We ran LAK on r²SCAN geometries on an O atom (bonded to 1 In and 3 Zn; 3.89 Å from the defect) at interstitial H (charge +1; as a hydroxyl; nearest metals Zn at 2.3 Å, Zn at 2.4 Å, In at 2.5 Å, Zn at 2.5 Å and Zn at 2.6 Å) in amorphous indium zinc oxide with an atomic In:Zn ratio of 1:2 (remark: such values missed their lab check; a learned potential made the glass) and found that its quadrupole coupling C_Q of ¹⁷O is -3.00 MHz.
We ran HSE06 on r²SCAN geometries on an O atom (neighbours Ga at 1.89 Å (which has 4 O), Ga at 1.89 Å (3 O), In at 2.18 Å (5 O); 2.8 Å from the defect) at interstitial H (charge -1; as H on metal; nearest metals Ga at 1.6 Å, Ga at 2.2 Å, Ga at 2.6 Å, In at 2.8 Å and Ga at 3.1 Å) in amorphous In-Ga oxide (In:Ga = 1:2) (remark: such values missed their lab check; a learned potential made the glass; usually not the lowest form at this charge) and found that its quadrupole coupling C_Q of ¹⁷O is 3.70 MHz and its field-gradient asymmetry η is 0.33.
We ran LAK on r²SCAN geometries on an O atom (bonded to 1 In and 2 Ga at 1.82 to 2.22 Å) in a-InGaZnO (In:Ga:Zn = 2:3:1) (defect-free, quenched sample 8) (remark: such values missed their lab check; a learned potential made the glass) and found that its quadrupole coupling C_Q of ¹⁷O is 5.67 MHz.
When an O atom (bonded to 2 Ga and 1 Zn; 3.18 Å from the defect) at an O vacancy holding one H (charge -1; as H on metal; the missing O was bonded to 1 Ga and 3 Zn; nearest metals Zn at 1.7 Å, Zn at 1.9 Å, Ga at 2.2 Å, Zn at 2.6 Å and Ga at 3.2 Å) in amorphous gallium zinc oxide with an atomic Ga:Zn ratio of 1:1 is calculated with HSE06 on r²SCAN geometries (remark: such values missed their lab check; a learned potential made the glass; metals trap two of the electrons), the quadrupole coupling C_Q of ¹⁷O is 5.43 MHz.